Simulation summary

Compound	System	Method	Remark	Result
the gas-phase dissociative electron attachment e⁻ + S(OH) → S⁻ + OH	-	PBE0-D3(BJ)//ωB97X-D3(BJ)	not checked against measurements	thermodynamic energy threshold E<sub>thr</sub> at 0 K 1.24 eV
gaseous TiOBr	name: bromooxotitanium	binary-encounter-Bethe (BEB) theory on Hartree-Fock orbitals with an ωB97M-V threshold	not checked against measurements; its ionization threshold is unsure; Hartree-Fock's electronic state may differ from DFT's	total electron impact ionisation cross-section at 70 eV 9.11 Å²; total electron impact ionisation cross-section at 100 eV 8.82 Å²; total electron impact ionisation cross-section at 200 eV 7.04 Å²; total electron impact ionisation cross-section at 500 eV 4.18 Å²; total electron impact ionisation cross-section at 1000 eV 2.55 Å²
the second intermediate in the aqueous cleavage of the Ge-Si bond of GeHF2-SiH3 (a cluster model of SiGe) by HF2⁻	3 further explicit waters, etchant at 1 mol/L, associative path; at this point: adduct	ωB97M-V/SMD//B3LYP-D4	-	bond order (Wiberg) of the Ge–Si linkage to the departing fragment 0.91; IAO charge on the central Ge atom 1.15 e; leaving-silicon IAO charge 0.38 e
amorphous TaB<sub>2</sub> with one Ta atom replaced by Ag	sample mean, one value per site	DFT-r2SCAN	not checked against measurements; a learned potential made the glass; some hops end in hardly any well; sites were chosen for an easy hop of the host's atom	vacancy-mediated migration barrier into an adjacent Ta vacancy 0.37 eV